First-principles data

Calculations on the gas-phase dissociative ionization e⁻ + V(vinyl)Cl3 → V(vinyl)Cl2⁺ + Cl + 2 e⁻ with ωB97M-V//ωB97X-D3(BJ) (remark: not checked against measurements; a ground state's spin is unsure) yield an Eth (thermochemical, 0 K) of 11.47 eV.

Calculations on the reaction Si-N + H2O → Si-OH + H-N of one molecule with one Si-N bond in a-SiN:H ([H] = 20 at.%, cell composition Si₄₄N₆₂H₂₆) (at one 1.74 Å bond picked for a low transition state, with the attacked Si bonded to 4 N, and the leaving N to 1 H and 2 Si at angles of 115° and 124° to the bond, with the molecule beside it, before it reacts) with r2SCAN+rVV10 (remark: the glass is a bond-switching model) yield a Si–N distance (attacked atom to leaving atom) of 1.80 Å, a d(Si–O) between the attacked atom and the O from the molecule of 1.88 Å, an O(molecule)–H(transferred) distance of 0.98 Å and an interatomic distance between the departing N and the migrating H of 2.07 Å.

Calculations on the reaction B-N + NH3 → B-NH2 + H-N of one molecule with one B-N bond in a-BN (sp²) (at one 1.5 Å bond picked as typical, with the attacked B bonded to 3 N, and the leaving N to 3 B at angles of 114° and 115° to the bond, with the molecule beside it, before it reacts) with r2SCAN+rVV10 (remark: the glass is a bond-switching model; other bonds change too) yield a B–N distance (attacked atom to leaving atom) of 1.50 Å, a d(B–N) between the attacked atom and the N from the molecule of 4.32 Å, a N(molecule)–H(transferred) distance of 1.02 Å and an interatomic distance between the departing N and the migrating H of 4.34 Å.

Calculations on an interstitial lithium atom in cubic cuprous oxide [Pn-3m] with hybrid DFT (HSE06) (remark: a lower state may be missing; spin-orbit coupling matters here, and is left out; a less sure level; may be too deep; the carriers may be the host's own; this method missed its lab check) yield a (+1/0) CTL above the VBM of 1.66 eV and a (+1/0) CTL below the CBM of 0.37 eV.

Calculations on the sulfur vacancy in an isolated 2H-phase MoS₂ monolayer stretched biaxially by 4% with hybrid DFT (HSE06) (remark: such values missed their lab check) yield a (0/-1) CTL above the VBM of 0.97 eV, a (0/-1) CTL below the CBM of 0.31 eV and a vacuum-aligned ε(0/-1) of -5.18 eV.

With hybrid DFT (HSE06), we obtain for interstitial H₂ in a-InGaZnO₄ (cooling rate 270 K/ps) (remark: a learned potential made the glass; not checked against measurements) a std. dev. among sites neighboring voids of the lowest single-hop Ea for H₂ migration (charge 0) of 0.49 eV and a standard deviation across sites next to voids of the minimum single-hop activation energy for H₂ → M–H + OH (q = 0) of 0.15 eV.

Calculations on diffusion of interstitial tungsten in zircon-type hafnium silicate (path: the lowest for long-range travel along one line, charge +2) with DFT (r2SCAN) (remark: the supercell may bias an open shell's anisotropy; not checked against measurements) yield a lowest principal value of the migration dipole tensor, P_saddle − ⟨P_ground⟩ with the ground state averaged over its orientations (positive when it dilates the lattice) of -3.2 eV, an intermediate principal value of the saddle-point elastic dipole tensor relative to the orientation-averaged ground state (positive = expansive) of 4.1 eV and a ΔP_max, largest principal elastic dipole of the transition state after subtracting the orientation-averaged ground-state dipole (positive for dilatation of the crystal) of 11.3 eV.

Calculations on the reaction Ta(NH3)Cl* → TaCl* + NH3* on N-terminated ε-TaN(10-11) with optB88-vdW//rev-vdW-DF2 (remark: this method puts whole depositions too far uphill) yield a reaction energy for separately adsorbed reactants and products of -0.41 eV.

With ωB97M-V/SMD//B3LYP-D4 with no outer waters, we obtain for the [Ru(C₂H₈N₂)₂(H₂O)₂]3+ cation in aqueous media (octahedral, doublet, ligand bound by 4 amine N; ligand, in any protonation state: ethylenediamine) a lowest Wiberg bond order from Ru to the ligand's amine N of 0.40, a highest Wiberg bond order from Ru to the ligand's amine N of 0.49 and a WBI(Ru–OH₂) of 0.32.

Calculations on Mo at the [1-210](20-21) STGB in hcp Ru (tilt axis [1-210], boundary plane (20-21)) (one solute atom per 0.72 nm²) with RPBE (remark: only its sign in r2SCAN was checked against measurements) yield a Rice-Wang change in work of separation per solute atom, solute left in its as-cleaved position (negative if embrittling) of 0.19 eV.

Calculations on an O atom (bonded to 1 Ga and 2 Zn at 1.79 to 1.94 Å) in amorphous In-Ga-Zn-O (In:Ga:Zn = 1:1:4) (defect-free, quenched sample 1) with DFT (r2SCAN) (remark: such values missed their lab check; a learned potential made the glass) yield a ¹⁷O QCC (C_Q) of 5.26 MHz and an asymmetry parameter of the nuclear quadrupole interaction of 0.56.

With ωB97M-V//ωB97X-D3(BJ), we obtain for gaseous RuFCl (name: chlorofluororuthenium) a ruthenium 4d content of the orbital vacated by vertical electron removal of 100 % and a root-mean-square (RMS) radius of the orbital from which the electron is removed in vertical ionization of 1.0 Å.